Task: estimate the DFT-HSE06 result for Ge on Ga's site next to interstitial O in beta-Ga2O3 (space group C2/m) (in its lowest form at each charge) (remark: its two charges lie on unlike sites or axes; it may have changed its form; not checked against measurements).
Answer: ε(+1/-1) − E_VBM at -2% biaxial (001) strain 2.630 eV

Task: estimate the HSE06 on r2SCAN geometries result for an In atom (bonded to 5 O at 2.07 to 2.31 Å) in a-InGaO (In:Ga = 1:1) (non-defective cell, melt-quench realization 3) (remark: such values missed their lab check, which had only other elements; a learned potential made the glass; the sign means little, as η is near 1).
Answer: QCC C_Q for In-115 335 MHz